Calculated properties

Compound; Symmetry; Method; Speed of sound (shear waves, polycrystal) [km/s]; θD^el [K]
MgCdZnO₃; C2/m; MACE-MPA-0 (machine-learned potential); 2.918; 435.4